amorphous As2Se3, reaction As-As + H2O → As-OH + H-As of one molecule with one As-As bond, at one 2.57 Å bond picked for a low transition state and for a low product, with the attacked As bonded to 2 Se and 1 As, and the leaving As to 2 Se and 1 As at angles of 97° and 98° to the bond by PBE0-D3(BJ) on r2SCAN+rVV10 geometries (remark: not checked against measurements; a learned potential made the glass) → encounter complex energy relative to the infinitely separated molecule and glass -0.33 eV
β-Si3N4(0001) with 6.0 NH2 and 6.0 NH per nm², etch step (*N)2(*NH)SiF + H2O(g) → (*N)2SiF(OH)···*NH2 (H2O adding across the Si-N back bond (to *NH); biaxially strained by +4%), 1.62 nm² cell by transition-state theory on RPBE//r2SCAN+rVV10 (remark: r2SCAN+rVV10 missed its lab check on barriers) → common logarithm of the rate in s⁻¹ per empty site for crossing the barrier from the gas at 1 Torr and 25 °C -27.4, common logarithm of the rate in s⁻¹ per empty site for crossing the barrier from the gas at 1 Torr and 250 °C -15.0, common logarithm of the rate in s⁻¹ per empty site for crossing the barrier from the gas at 1 Torr and 600 °C -8.3, base-10 logarithm of the first-order rate constant in s⁻¹ for reaction of the adsorbed reactant at 25 °C -19.8